DFT results

Compound; Symmetry; Theory; Remark; Hole mass (harmonic mean over directions) [m_e]
cubic yttrium(III) fluoride (YF3); Pm-3m, #221; PBE; doubtful; 4.603